Calculated properties

DFT (r2SCAN) predicts that LaTi3NbN5 [Pmmn] has a total magnetic moment per atom of 0.00 μB/atom.
DFT (r2SCAN) predicts that V14Cd3C7 [R3m] has a Wulff shape flatness of 4.51, a largest {hkl} Wulff area fraction of 70 %, an average surface energy γ_avg of the Wulff particle of 1.13 J m⁻² and an energy of formation of a 5 nm nanocrystal of -0.289 eV/atom.
DFT (PBEsol) gives RbNaHo2O4 [P-6m2] (remark: 4f levels left out) a computed direct band gap of 3.79 eV and a computed electronic band gap Eg with SOC included of 3.75 eV.
r2SCAN+rVV10 predicts that AgInZrS4 [P4_122] has a mass per unit volume of 4.68 g/cm^3, an energy relative to the most stable decomposition products of 7 meV per atom and an atomisation energy per atom of 4.51 eV/atom.
r2SCAN+rVV10 predicts that Ba2Ge2BN [Imm2] has a mean atomic volume of 24.8 Å^3/atom.
r2SCAN, against HSE06's band edges gives H_i in BaLuCuSe3 [Cmcm] a donor transition level below the conduction band minimum of 0.59 eV, an acceptor ionization energy ΔEA from the valence band edge of 1.19 eV and an energy separation between the deepest defect level and the nearest band edge of 0.59 eV.
DFT (r2SCAN) predicts that Li2TiN2 [I4_1/acd] has a mass per unit volume of 2.71 g/cm^3, an energy relative to the most stable decomposition products of 61 meV per atom and an atomisation energy per atom of 4.67 eV/atom.
derived from a search for surface states (r2SCAN+rVV10) gives Be3TeSe2 [Cc] (remark: may differ on a face or cut of like energy) a surface band gap as a percentage of the bulk gap at the semi-local level of 88 %.
DFT (r2SCAN) predicts that Ti2OsO6 [P-421m] has a total magnetic moment per atom of 0.00 μB/atom.
r2SCAN+D4 predicts that the (10-1) surface of (C16H17ONSe)(C16H17O2N) [P1] has a surface energy of 0.14 J m⁻².
DFT (PBEsol) gives W4BeB4 [Cmcm] a mass per unit volume of 14.69 g/cm^3, an energy relative to the most stable decomposition products of 34 meV per atom and an electronic DOS g(EF) of 0.32 per eV per atom.
r2SCAN+rVV10 predicts that MgSnS2 [R-3m] has a shear modulus G of 37 GPa and an elastic modulus (E) of 94 GPa.